Computed values

Within HSE06 hybrid DFT, a substitutional tellurium impurity paired with a lattice vacancy (Te_{Si}–V_{Si}) in Si-I (charge +1, spin 1/2, about Cs symmetry, nucleus: Si with 3 Si at 2.34 Å, with the most spin) is found to have a net spin on the atom (in its Voronoi cell) of 0.535 electrons, a net s spin on the atom (in its PAW sphere) of 0.035 electrons, a net p spin on the atom (in its PAW sphere) of 0.178 electrons and a net d spin on the atom (in its PAW sphere) of -0.001 electrons.